bare TiN(100), Sn atom (bonded to 4 N) of intact adsorbed Sn(NMe2)4, coverage 0.86 per nm² by r2SCAN ΔSCF on r2SCAN+rVV10 geometries (remark: not checked against measurements; at best metastable, as a reacted form is lower) -> core-level Sn 3d5/2 binding-energy shift (relative to Sn bonded to 4 N in gaseous Sn(NMe2)4, after adding the adsorbate-free surface's work function) -1.84 eV, initial-state part of the Sn 3d5/2 shift (relative to Sn bonded to 4 N in gaseous Sn(NMe2)4, after adding the adsorbate-free surface's work function) 0.83 eV, final-state (screening) part of the Sn 3d5/2 shift (relative to Sn bonded to 4 N in gaseous Sn(NMe2)4, after adding the adsorbate-free surface's work function) -2.67 eV
bare (110) surface of rutile SnO2, surface Sn atom (bonded to 5 O, and to O of the adsorbate; 1.5 Å below the adsorbate-free surface's top heavy atom; one of 2 alike) beside reacted acetic acid (split into C2H3O2 (on Sn) and H (on O)), coverage = 0.78/nm2 by PBEsol ΔSCF on r2SCAN+rVV10 geometries (remark: its lab check passed, but had no case like this; other products may be lower) -> Sn 3d5/2 binding energy shift relative to the substrate peak 0.31 eV
Ge(100)-(2×1):H,OH with one of each on every dimer and all OH along the same edge of the row, Sn atom (in C6H18N3Sn; bonded to 3 N, and to O of the surface) of the adsorbed product of the step O-H* + Sn(NMe2)4 → O-Sn(NMe2)3* + HNMe2, coverage = 0.78/nm2 by HSE06 ΔSCF on r2SCAN+rVV10 geometries (remark: not checked against measurements; the product may have lower forms; less sure, as electrons probably drifted into a level that the hole pulls down) -> ΔBE of Sn 3d5/2 vs. 4-fold N-coordinated Sn in gas-phase Sn(N(CH3)2)4 -0.28 eV
clean (-111)-oriented monoclinic HfO2 surface, Sn atom (in C6H18N3Sn; bonded to 3 N, and to 2 O of the surface) of the adsorbed product of the step Sn(NMe2)4 → Sn(NMe2)3* + NMe2*, coverage = 0.76/nm2 by PBEsol ΔSCF on r2SCAN+rVV10 geometries (remark: not checked against measurements; the product may have lower forms) -> ΔBE of Sn 3d5/2 vs. 4-fold N-coordinated Sn in gas-phase Sn(N(CH3)2)4 0.54 eV
bare Al(111), Sn atom (bonded to 2 N, and to Al of the surface) of intact adsorbed Sn(NMe2)4, coverage 0.91 per nm² by RPBE ΔSCF on r2SCAN+rVV10 geometries (remark: not checked against measurements; partly dissociated, with a bond stretched by over 18%; at best metastable, as a reacted form is lower) -> core-level Sn 3d5/2 binding-energy shift (relative to Sn bonded to 4 N in gaseous Sn(NMe2)4, after adding the adsorbate-free surface's work function) -2.08 eV
adsorbate-free W (110) facet, Sn atom (bonded to 4 N, and to 3 W of the surface) of intact adsorbed Sn(NMe2)4, coverage = 0.88/nm2 by PBEsol ΔSCF on r2SCAN+rVV10 geometries (remark: not checked against measurements; at best metastable, as a reacted form is lower) -> core-level Sn 3d5/2 binding-energy shift (relative to Sn bonded to 4 N in gaseous Sn(NMe2)4, after adding the adsorbate-free surface's work function) -1.03 eV
gaseous tin tetrafluoride (SnF4), Sn atom (bonded to 4 F), single molecule in vacuum by all-electron r2SCAN ΔSCF on r2SCAN+rVV10 geometries -> core-level Sn 3d5/2 binding-energy shift (relative to Sn bonded to 4 C in gaseous SnMe4) 4.81 eV